Computed values

Q: What does HSEsol give for Sr₂Zn₃Al₅ [P4̄m2] (remark: doubtful)?
A: The DOS within ~0.2 eV of EF is 0.307 states/eV per atom.

Task: estimate the r2SCAN+D3(BJ) result for C6H9AlF3NO [P21/c] (remark: doubtful: two programs disagree under rVV10).
Answer: harmonic mean of the directional hole effective masses 3.619 m₀

Q: What does PBEsol give for YInPt₂O₇ [Imma]?
A: The atomic volume is 12 Å3/atom.

Task: estimate the PBEsol result for alpha-cadmium sulfate (remark: without LO-TO splitting).
Answer: highest Γ-point phonon frequency 1090 cm-1